Mg1 Mo1 N2 (space group R-3m, no. 166) / SevenNet-0 (machine-learned potential) / formation energy from the elements: -0.8 eV per atom
Pb2HfNbO6 (space group P4/mmm) / MACE-MPA-0 (machine-learned potential) / formation energy from the elements: -2.4 eV per atom